Within rev-vdW-DF2, the reaction MoCl4(g) + 10/3 SiH3N(CH3)2(g) → MoSi2(s) + 4/3 SiCl3N(CH3)2(g) + 2 CH3NCH2(g) + 6 H2(g) (remark: this method missed its lab check, putting depositions too far uphill) is found to have a ZPE-uncorrected reaction energy (electronic energies only) of -1.99 eV, a Δ_rG at 200 °C, p_i = 1 bar for every gas of -4.94 eV, a Δ_rG at 300 °C, p_i = 1 bar for every gas of -5.45 eV and a Δ_rG at 400 °C, p_i = 1 bar for every gas of -5.97 eV. Within r²SCAN+rVV10//rev-vdW-DF2, the reaction of W(C6H6)2 gas with 12 HCOOH gas to form solid tungsten, 24 CO(g) and 18 H2(g) (remark: this method missed its lab check, putting depositions too far uphill) is found to have a ZPE-uncorrected reaction energy (electronic energies only) of 29.53 eV, a Δ_rG at 200 °C, p_i = 1 bar for every gas of 5.31 eV, a Δ_rG at 300 °C, p_i = 1 bar for every gas of 1.25 eV and a Δ_rG at 400 °C, p_i = 1 bar for every gas of -2.84 eV. Within rev-vdW-DF2, the reaction Co(acac)3(g) + 3/2 Al(CH3)2Cl(g) → CoAl(s) + 1/2 AlCl3(g) + 9/2 C2H4(g) + 6 CO(g) + 3 CH4(g) (acac: acetylacetonate) (remark: this method missed its lab check, putting depositions too far uphill) is found to have a ZPE-uncorrected reaction energy (electronic energies only) of 8.21 eV, a Δ_rG at 200 °C, p_i = 1 bar for every gas of -0.84 eV, a Δ_rG at 300 °C, p_i = 1 bar for every gas of -2.54 eV and a Δ_rG at 400 °C, p_i = 1 bar for every gas of -4.21 eV. Within optB88-vdW//rev-vdW-DF2, the reaction ZrCpCl3(g) + Si2Cl6(g) + 7 H2(g) → ZrSi2(s) + 5/2 C2H4(g) + 9 HCl(g) (remark: this method missed its lab check, putting depositions too far uphill) is found to have a ZPE-uncorrected reaction energy (electronic energies only) of 8.43 eV, a Δ_rG at 200 °C, p_i = 1 bar for every gas of 6.60 eV, a Δ_rG at 300 °C, p_i = 1 bar for every gas of 6.15 eV and a Δ_rG at 400 °C, p_i = 1 bar for every gas of 5.73 eV. Within optB88-vdW//rev-vdW-DF2, the reaction Co(acac)2(g) + 4 SiH3Cl(g) → CoSi2(s) + 3/2 CH3CCC(CH3)O(g) + 2 SiCl2(g) + 5/2 CO(g) + 17/2 H2(g) (acac: acetylacetonate) (remark: this method missed its lab check, putting depositions too far uphill) is found to have a ZPE-uncorrected reaction energy (electronic energies only) of 7.80 eV, a Δ_rG at 200 °C, p_i = 1 bar for every gas of 0.39 eV, a Δ_rG at 300 °C, p_i = 1 bar for every gas of -0.93 eV and a Δ_rG at 400 °C, p_i = 1 bar for every gas of -2.26 eV. the reaction of TaBr5(g) with 5/3 NH3(g) to give TaN(s), 1/3 N2(g) and 5 HBr(g) was studied in rev-vdW-DF2 (remark: this method missed its lab check, putting depositions too far uphill), where its ZPE-uncorrected reaction energy (electronic energies only) equals 2.69 eV, its Δ_rG at 200 °C, p_i = 1 bar for every gas equals 0.57 eV, its Δ_rG at 300 °C, p_i = 1 bar for every gas equals 0.25 eV and its Δ_rG at 400 °C, p_i = 1 bar for every gas equals -0.07 eV. the reaction Ni(Me-amd)2(g) + 4 Zn(C2H5)2(g) → Ni(s) + 4 Zn(g) + 10 C2H4(g) + 4 HCN(g) + 7 H2(g) (Me-amd: N,N'-dimethylacetamidinate) was studied in r²SCAN+rVV10//rev-vdW-DF2 (remark: this method missed its lab check, putting depositions too far uphill), where its ZPE-uncorrected reaction energy (electronic energies only) equals 18.63 eV, its Δ_rG at 200 °C, p_i = 1 bar for every gas equals 3.79 eV, its Δ_rG at 300 °C, p_i = 1 bar for every gas equals 1.16 eV and its Δ_rG at 400 °C, p_i = 1 bar for every gas equals -1.47 eV. the reaction RuCp2(g) + 15/4 Al(CH3)3(g) → RuAl(s) + 11/4 AlCp(g) + 15/2 CH4(g) was studied in RPBE//rev-vdW-DF2 (remark: this method missed its lab check, putting depositions too far uphill), where its ZPE-uncorrected reaction energy (electronic energies only) equals -2.27 eV, its Δ_rG at 200 °C, p_i = 1 bar for every gas equals -4.56 eV, its Δ_rG at 300 °C, p_i = 1 bar for every gas equals -5.04 eV and its Δ_rG at 400 °C, p_i = 1 bar for every gas equals -5.49 eV. the reaction Cu(hfac)(cod)(g) + 1/2 HCOOH(g) → Cu(s) + Hhfac(g) + cod(g) + 1/2 CO2(g) (Hhfac: hexafluoroacetylacetone (enol), cod: 1,5-cyclooctadiene, hfac: hexafluoroacetylacetonate) was studied in r²SCAN+rVV10//rev-vdW-DF2 (remark: this method missed its lab check, putting depositions too far uphill), where its ZPE-uncorrected reaction energy (electronic energies only) equals 0.08 eV, its Δ_rG at 200 °C, p_i = 1 bar for every gas equals -0.75 eV, its Δ_rG at 300 °C, p_i = 1 bar for every gas equals -0.92 eV and its Δ_rG at 400 °C, p_i = 1 bar for every gas equals -1.07 eV. Within RPBE//rev-vdW-DF2, the reaction Rh(C2H4)2(acac)(g) + 13/2 H2(g) → Rh(s) + 2 CO(g) + 7 CH4(g) (acac: acetylacetonate) (remark: this method missed its lab check, putting depositions too far uphill) is found to have a ZPE-uncorrected reaction energy (electronic energies only) of -5.83 eV, a Δ_rG at 200 °C, p_i = 1 bar for every gas of -6.69 eV, a Δ_rG at 300 °C, p_i = 1 bar for every gas of -7.01 eV and a Δ_rG at 400 °C, p_i = 1 bar for every gas of -7.30 eV. the reaction ScCp3(g) + 1/2 Si3H8(g) → ScSi(s) + 1/2 cyclo[CH(SiH3)CHCHCHCH](g) + 5/2 CpH(g) was studied in optB88-vdW//rev-vdW-DF2 (remark: this method missed its lab check, putting depositions too far uphill), where its ZPE-uncorrected reaction energy (electronic energies only) equals 1.49 eV, its Δ_rG at 200 °C, p_i = 1 bar for every gas equals 0.45 eV, its Δ_rG at 300 °C, p_i = 1 bar for every gas equals 0.23 eV and its Δ_rG at 400 °C, p_i = 1 bar for every gas equals 0.02 eV. the conversion of Co2(CO)8(g) + SiH2I2(g) into Co2Si(s) + 8 CO(g) + 2 HI(g) was studied in RPBE//rev-vdW-DF2 (remark: this method missed its lab check, putting depositions too far uphill), where its ZPE-uncorrected reaction energy (electronic energies only) equals 5.34 eV, its Δ_rG at 200 °C, p_i = 1 bar for every gas equals -0.57 eV, its Δ_rG at 300 °C, p_i = 1 bar for every gas equals -1.69 eV and its Δ_rG at 400 °C, p_i = 1 bar for every gas equals -2.79 eV.